We ran LDA on r2SCAN+rVV10 geometries on a short-circuited TiB2(0001)/Hf0.5Zr0.5O2(001)/TiB2(0001) capacitor with a polar Pca2_1 film and Ti-terminated electrodes (8 cation planes thick, ordered alloy, AlB2-type TiB2 strained to fit the film, abrupt single-domain model, polarization counted from cubic fluorite) (remark: the same calculation in HSE06 missed its lab check; a band edge is near the Fermi level in r2SCAN+rVV10, so carriers may spill into the film) and found that its n-type Schottky barrier with polarisation pointing away from the interface is 0.64 eV, its Schottky barrier for electrons ΦBn (P toward the contact) is 0.21 eV, its hole Schottky barrier height with polarization pointing away from the interface is 3.33 eV and its p-type SBH (polarization into the interface) is 3.76 eV.
We ran RPBE on Ru(0001)-supported Nb4 cluster (unreacted with the surface) (remark: the same calculation in r2SCAN+rVV10 missed its lab check) and found that its energy of the heaped or upright form less the flat-lying form is 1.55 eV.
When Co(PF2)* → Co* + PF2* on the Al/Co-terminated (110) surface of CoAl is calculated with r2SCAN+rVV10//rev-vdW-DF2 (remark: the same calculation in rev-vdW-DF2 missed its lab check; the energy of spin polarization is rev-vdW-DF2's; may be too high, as its change with spin is borrowed; the slab's lower magnetic state isn't used), the reaction barrier measured from the adsorbed reactant is 0.24 eV.
When SiH3(NMe2) adsorbed on bare NiSi(010), in the setting Pnma, whose b is the shortest axis (coverage 0.89 per nm², intact) is calculated with r2SCAN+rVV10 (remark: the thin slab distorts; the surface is metastable, as it has a lower form), the length of the shortest adsorbate-to-surface Si-Ni bond is 2.21 angstrom, the length of the shortest adsorbate-to-surface N-Si bond is 1.95 angstrom, the length of the shortest adsorbate-to-surface H-Ni bond is 1.59 angstrom, the largest Si-H bond length change upon adsorption is 0.223 angstrom, the largest Si-N bond length change upon adsorption is 0.156 angstrom and the largest C-N bond length change upon adsorption is 0.035 angstrom.
We ran HSE06 (relaxed in HSE06) on amorphous indium gallium zinc oxide (In:Ga:Zn = 3:2:1 in atomic ratio) with interstitial oxygen (at a site where it rests at charge 0 as a peroxide ion, with O bonded to Ga at 1.94 Å, Ga at 2.00 Å, and O bonded to Zn at 1.97 Å, Zn at 2.35 Å, Fermi level at the conduction band minimum, against ½O2) (remark: a learned potential made the glass; not checked against measurements, and a related check on crystals missed; one site in one model) and found that its E_f (q = 0) is 1.17 eV, its E_f (q = -1) is 0.45 eV and its E_f (q = -2) is -0.60 eV.
We ran HSE06 on r2SCAN geometries on an O atom (bonded to 2 In and 2 Zn; 3.37 Å from the defect) at an O vacancy holding two H (charge +2; as one H on metal and a hydroxyl; the missing O was bonded to 2 In and 2 Zn; nearest metals Zn at 2.0 Å, In at 2.1 Å, In at 2.6 Å, Zn at 3.0 Å and Zn at 3.0 Å) in amorphous In-Zn oxide (In:Zn = 1:2) (remark: such values missed their lab check; a learned potential made the glass) and found that its ¹⁷O C_Q is 2.64 MHz.
When Ti in place of one Mo atom 3.0 Å below the Mo(100) surface is calculated with BEEF-vdW on rescaled rev-vdW-DF2 geometries (remark: the same calculation in rev-vdW-DF2 missed its lab check on pure metals), the substitutional energy of Ti at the Mo site (μ_Ti and μ_Mo from the pure solids) is -0.86 eV and the segregation energy relative to the equivalent site 4.6 Å below the surface (negative if this site is favored) is -0.33 eV.
We ran ωB97M-V//PBE0-D3(BJ) on the gas-phase reaction In(NEtMe)3 + NH3 → In(NH2)(NEtMe)2 + HNEtMe (remark: not checked against measurements) and found that its enthalpy change of the reaction at 298 K is -1.6 kJ/mol, its Gibbs free energy of reaction at 298 K and 1 bar is -15 kJ/mol, its Gibbs free energy of reaction at 500 K and 1 bar is -25 kJ/mol and its Gibbs free energy of reaction at 700 K and 1 bar is -36 kJ/mol.